DFT results

wurtzite AlN (space group P63mc), Sc on Al's site next to a vacancy of Al, net spin 2 μB at charge +1 and 3 μB at charge 0, in a metastable form at charge 0
functional: r2SCAN
remark: the spin is unsure; may be a broken-symmetry spin state; the pair isn't bound at some charges; such values missed their lab check
relaxation energy (charge +1, from the geometry of charge 0): 0.40 eV
Huang Rhys factor (charge +1, from the geometry of charge 0): 6.4
effective phonon energy (charge +1, along the +1/0 configuration coordinate): 44 meV
relaxation energy (charge 0, from the geometry of charge +1): 0.40 eV
Huang Rhys factor (charge 0, from the geometry of charge +1): 6.4
effective phonon energy (charge 0, along the +1/0 configuration coordinate): 44 meV

rutile tin(IV) oxide (space group P4_2/mnm), O-site P (P_O), total spin moment of 0 μB in the +7 charge state and 1 μB in the +6 charge state, with a metastable structure in the +6 charge state
functional: r2SCAN
remark: it has rearranged away from the named sites; one charge is never the lowest (negative U); an unsure charge correction; such values missed their lab check
relaxation energy (charge +7, from the geometry of charge +6): 0.79 eV
Huang Rhys factor (charge +7, from the geometry of charge +6): 28
effective phonon energy (charge +7, along the +7/+6 configuration coordinate): 21 meV
effective phonon energy (charge +6, along the +7/+6 configuration coordinate): 17 meV

diamond cubic elemental silicon, substitutional Al adjacent to substitutional S (Al_Si–S_Si), total magnetic moment 0 μB for q = +1 and 1 μB for q = 0
functional: HSE06
remark: such values missed their lab check
relaxation energy (charge +1, from the geometry of charge 0): 0.27 eV
Huang Rhys factor (charge +1, from the geometry of charge 0): 9.5
effective phonon energy (charge +1, along the +1/0 configuration coordinate): 29 meV
relaxation energy (charge 0, from the geometry of charge +1): 0.05 eV
Huang Rhys factor (charge 0, from the geometry of charge +1): 3.2
effective phonon energy (charge 0, along the +1/0 configuration coordinate): 17 meV

3C-carborundum, C self-interstitial (C_i), total magnetic moment 1 μB for q = +1 and 2 μB for q = 0
functional: r2SCAN
remark: the spin is unsure; such values missed their lab check
relaxation energy (charge +1, from the geometry of charge 0): 0.43 eV
Huang Rhys factor (charge +1, from the geometry of charge 0): 6.4
effective phonon energy (charge +1, along the +1/0 configuration coordinate): 61 meV
relaxation energy (charge 0, from the geometry of charge +1): 0.46 eV
Huang Rhys factor (charge 0, from the geometry of charge +1): 6.9
effective phonon energy (charge 0, along the +1/0 configuration coordinate): 61 meV